Calculated properties

| compound | symmetry | system | theory | remark | IP [eV] | experiment |
|---|---|---|---|---|---|---|
| BaGaSnSb3 | P21/m | (010) surface, 4.5 Å film | r²SCAN | - | 3.9 | - |
| MgSiPAs | - | film, in (010) orientation,, ~8 Å thick ({110} of the parent tetragonal lattice), outermost As replaced by Sb | LDA | - | 5.2 | - |
| LaAgSeTe(11$\bar{2}$0) slab | No. 166 | 11.8-Å-thick slab | HISS | - | 5.2 | - |
| Ag$_{2}$GaBO$_{4}$(100) slab | No. 82 | 9.7-Å-thick slab | r2SCAN+rVV10 | - | 5.7 | - |
| Mg$_{2}$ZnO$_{3}$(010) slab | No. 65 | 12.7-Å-thick slab | N12-SX | - | 5.0 | - |
| Pb$_{2}$SeTe(11$\bar{2}$0) slab | No. 160 | 4.3-Å-thick slab | r²SCAN | - | 5.0 | - |
| Na$_{2}$CdSiSe$_{4}$(001) slab | No. 121 | 9.9-Å-thick slab | GGA-PBEsol | - | 5.5 | - |
| PbAl$_{2}$ZrO$_{6}$(11$\bar{2}$0) slab | No. 164 | 6.9-Å-thick slab | r2SCAN+rVV10 | - | 4.6 | - |
| TeSe5 | C2 | (100) surface, 21.1 Å film | GGA-PBEsol | - | 5.5 | - |
| KNaMoO2F4 | P4/nmm | (100) surface, 6.0 Å film | BEEF-vdW | - | 7.5 | - |
| AgC4N3 | Ima2 | sheet, 2 layers | HLE16 | - | 7.7 | - |
| arsenious oxide | No. 5 | 2D sheet, number of layers: 1 | HSE06+D3 | - | 6.8 | - |
| lead(II) titanate(010) slab | No. 12 | 7.6-Å-thick slab | GGA-PBEsol | - | 5.1 | PbTiO3 (P4mm): ionisation energy = 6.9 eV (valence band maximum relative to vacuum) |
| Si$_{2}$Se | - | neutral vacancy on the Si sublattice (V$_\text{Si}$) (next to 4 Si) in a sheet, 24-atom host supercell | BLYP | doubtful | 4.8 | - |
| Rb$_{2}$CdZn$_{2}$S$_{4}$(010) slab | No. 12 | 5.8-Å-thick slab | GGA-PBEsol | - | 3.7 | - |
| KTaO3 | C2/c | (110) surface, 7.8 Å film | HISS | - | 6.7 | - |